Simulation summary

TaN in P-62m, Fe migration by the vacancy mechanism, on Ta's site, paired with a vacancy of Ta | RPBE on r²SCAN geometries (remark: the same calculation in r2SCAN missed its lab check; may not be converged with the cell's size) | activation energy of diffusion at a fixed vacancy concentration 3.65 eV
vanadium aluminum carbide (V$_{2}$AlC) in P6$_{3}$/mmc, hexagonal, vacancy-mediated migration of chromium, replacing aluminum, with an aluminum-site vacancy as its partner | RPBE on r²SCAN geometries (remark: the same calculation in r2SCAN missed its lab check) | activation energy of diffusion at a fixed vacancy concentration 0.99 eV
titanium silicon carbide (Ti$_{3}$SiC$_{2}$) in P6$_{3}$/mmc, hexagonal, vacancy-mediated migration of zinc, replacing silicon, with a silicon-site vacancy as its partner | optB86b-vdW on r²SCAN geometries (remark: the same calculation in r2SCAN missed its lab check) | activation energy of diffusion at a fixed vacancy concentration 0.83 eV
niobium trialuminide (NbAl$_{3}$) in I4/mmm, tetragonal, vacancy-mediated migration of molybdenum, begun from Mo on an Al site and an Al vacancy, lowest pair configuration with Mo relocated to an Nb site | r²SCAN (remark: this method missed its lab check; an upper bound) | activation energy of diffusion at a fixed vacancy concentration 0.75 eV
dinickel silicide (Ni$_{2}$Si) in Pnma, orthorhombic, vacancy-mediated migration of niobium, Ni sublattice, paired with V_Ni, lattice parameters b < a < c | r²SCAN (remark: this method missed its lab check) | activation energy of diffusion at a fixed vacancy concentration 1.57 eV
trimolybdenum silicide (Mo$_{3}$Si) in Pm$\bar{3}$n, cubic, vacancy-mediated migration of copper, replacing molybdenum, with a molybdenum-site vacancy as its partner | r²SCAN (remark: this method missed its lab check; an upper bound) | activation energy of diffusion at a fixed vacancy concentration 1.74 eV
Ti$_{2}$AlN in P6$_{3}$/mmc, hexagonal, vacancy-mediated migration of silver, replacing aluminum, with an aluminum-site vacancy as its partner | r²SCAN (remark: this method missed its lab check) | activation energy of diffusion at a fixed vacancy concentration 0.78 eV
diniobium nitride (Nb$_{2}$N) in P$\bar{3}$1m, trigonal, vacancy-mediated migration of palladium, replacing niobium, with a niobium-site vacancy as its partner | PBEsol on r²SCAN geometries (remark: the same calculation in r2SCAN missed its lab check) | activation energy of diffusion at a fixed vacancy concentration 2.83 eV
tantalum diboride (TaB$_{2}$) in P6/mmm, hexagonal, vacancy-mediated migration of silver, replacing tantalum, with a tantalum-site vacancy as its partner | PBEsol on r²SCAN geometries (remark: the same calculation in r2SCAN missed its lab check; an upper bound) | activation energy of diffusion at a fixed vacancy concentration 5.76 eV
tantalum carbide (TaC) in Fm$\bar{3}$m, cubic, vacancy-mediated migration of rhodium, replacing tantalum, with a tantalum-site vacancy as its partner | PBEsol on r²SCAN geometries (remark: the same calculation in r2SCAN missed its lab check) | activation energy of diffusion at a fixed vacancy concentration 4.53 eV
Mo$_{3}$Al in Pm$\bar{3}$n, cubic, vacancy-mediated migration of copper, replacing molybdenum, with a molybdenum-site vacancy as its partner | optB86b-vdW on r²SCAN geometries (remark: the same calculation in r2SCAN missed its lab check; an upper bound) | activation energy of diffusion at a fixed vacancy concentration 2.30 eV
WC in P-6m2, Zr migration by the vacancy mechanism, on W's site, paired with a vacancy of W | optB86b-vdW on r²SCAN geometries (remark: the same calculation in r2SCAN missed its lab check; may not be converged with the cell's size) | activation energy of diffusion at a fixed vacancy concentration 3.28 eV
IrAl in Pm-3m, Mg migration by the vacancy mechanism, on Al's site, paired with a vacancy of Al | optB86b-vdW on r²SCAN geometries (remark: the same calculation in r2SCAN missed its lab check) | activation energy of diffusion at a fixed vacancy concentration 2.65 eV
titanium disilicide (TiSi$_{2}$) in Cmcm, orthorhombic, vacancy-mediated migration of nickel, Ti-site substitution plus Ti vacancy, a < c < b cell convention | r²SCAN (remark: this method missed its lab check) | activation energy of diffusion at a fixed vacancy concentration 3.74 eV
hafnium diboride (HfB$_{2}$) in P6/mmm, hexagonal, vacancy-mediated migration of lanthanum, replacing hafnium, with a hafnium-site vacancy as its partner | r²SCAN (remark: this method missed its lab check; may not be converged with the cell's size) | activation energy of diffusion at a fixed vacancy concentration 6.34 eV
dimolybdenum carbide (Mo$_{2}$C) in Pbcn, orthorhombic, vacancy-mediated migration of antimony, Mo-site substitution plus Mo vacancy, a < c < b cell convention | RPBE on r²SCAN geometries (remark: the same calculation in r2SCAN missed its lab check) | activation energy of diffusion at a fixed vacancy concentration 2.00 eV
nickel monoaluminide (NiAl) in Pm$\bar{3}$m, cubic, vacancy-mediated migration of cadmium, replacing aluminum, with an aluminum-site vacancy as its partner | PBEsol on r²SCAN geometries (remark: the same calculation in r2SCAN missed its lab check; an upper bound) | activation energy of diffusion at a fixed vacancy concentration 1.89 eV
HfN in Fm-3m, Be migration by the vacancy mechanism, on N's site, paired with a vacancy of N | PBEsol on r²SCAN geometries (remark: the same calculation in r2SCAN missed its lab check) | activation energy of diffusion at a fixed vacancy concentration 3.77 eV
Ru2Al3 in I4/mmm, Hf migration by the vacancy mechanism, starting from Hf on Ru's site and a vacancy of Ru, whose lowest pair has Hf moved to Al's site | optB86b-vdW on r²SCAN geometries (remark: the same calculation in r2SCAN missed its lab check; an upper bound) | activation energy of diffusion at a fixed vacancy concentration 2.76 eV
ruthenium monosilicide (RuSi) in Pm$\bar{3}$m, cubic, vacancy-mediated migration of sodium, replacing ruthenium, with a ruthenium-site vacancy as its partner | PBEsol on r²SCAN geometries (remark: the same calculation in r2SCAN missed its lab check; an upper bound; sensitive to the numerical settings) | activation energy of diffusion at a fixed vacancy concentration 3.48 eV
ZrC in Fm-3m, Pd migration by the vacancy mechanism, on Zr's site, paired with a vacancy of Zr | optB86b-vdW on r²SCAN geometries (remark: the same calculation in r2SCAN missed its lab check; a lower path may be missing) | activation energy of diffusion at a fixed vacancy concentration 1.93 eV
Ti$_{2}$AlC in P6$_{3}$/mmc, hexagonal, vacancy-mediated migration of antimony, replacing aluminum, with an aluminum-site vacancy as its partner | r²SCAN (remark: this method missed its lab check) | activation energy of diffusion at a fixed vacancy concentration 0.65 eV
RhAl in Pm-3m, Cr migration by the vacancy mechanism, on Al's site, paired with a vacancy of Al | r²SCAN (remark: this method missed its lab check) | activation energy of diffusion at a fixed vacancy concentration 3.01 eV
rhodium silicide (RhSi) in Pnma, orthorhombic, vacancy-mediated migration of potassium, Si sublattice, paired with V_Si, lattice parameters b < a < c | r²SCAN (remark: this method missed its lab check) | activation energy of diffusion at a fixed vacancy concentration 0.62 eV
NbSi2 in P6222, Bi migration by the vacancy mechanism, on Si's site, paired with a vacancy of Si | RPBE on r²SCAN geometries (remark: the same calculation in r2SCAN missed its lab check) | activation energy of diffusion at a fixed vacancy concentration 0.38 eV
ScAl in Pm$\bar{3}$m, cubic, vacancy-mediated migration of germanium, begun from Ge on an Sc site and an Sc vacancy, lowest pair configuration with Ge relocated to an Al site | RPBE on r²SCAN geometries (remark: the same calculation in r2SCAN missed its lab check; an upper bound) | activation energy of diffusion at a fixed vacancy concentration 0.73 eV
titanium monosilicide (TiSi) in Pnma, orthorhombic, vacancy-mediated migration of beryllium, substituting for Si, with an Si vacancy partner, cell setting b < c < a | optB86b-vdW on r²SCAN geometries (remark: the same calculation in r2SCAN missed its lab check) | activation energy of diffusion at a fixed vacancy concentration 2.68 eV
hafnium carbide (HfC) in Fm$\bar{3}$m, cubic, vacancy-mediated migration of indium, replacing carbon, with a carbon-site vacancy as its partner | r²SCAN (remark: this method missed its lab check) | activation energy of diffusion at a fixed vacancy concentration 3.63 eV
TiTaN2 in I41/amd, Sn migration by the vacancy mechanism, an ordered alloy, on N's site, paired with a vacancy of N | optB86b-vdW on r²SCAN geometries (remark: the same calculation in r2SCAN missed its lab check) | activation energy of diffusion at a fixed vacancy concentration 1.52 eV
zirconium nitride (ZrN) in Fm$\bar{3}$m, cubic, vacancy-mediated migration of iridium, replacing zirconium, with a zirconium-site vacancy as its partner | PBEsol on r²SCAN geometries (remark: the same calculation in r2SCAN missed its lab check) | activation energy of diffusion at a fixed vacancy concentration 2.53 eV
TiAl3 in I4/mmm, V migration by the vacancy mechanism, starting from V on Al's site and a vacancy of Al, whose lowest pair has V moved to Ti's site | PBEsol on r²SCAN geometries (remark: the same calculation in r2SCAN missed its lab check; a lower, disordered structure isn't counted; an upper bound) | activation energy of diffusion at a fixed vacancy concentration 0.93 eV
zirconium disilicide (ZrSi$_{2}$) in Cmcm, orthorhombic, vacancy-mediated migration of antimony, replacing Si, paired with a vacancy on the Si sublattice, axis lengths c < a < b | PBEsol on r²SCAN geometries (remark: the same calculation in r2SCAN missed its lab check) | activation energy of diffusion at a fixed vacancy concentration 0.70 eV